Task: estimate the PET-OMat-S (machine-learned potential) result for Sr3Ca5N4Se [Cm] (remark: doubtful: the cell and its end members may not have kept one structure).
Answer: energy of mixing from Ca8N4Se and Sr8N4Se in the F-43m structure -19.82 meV/atom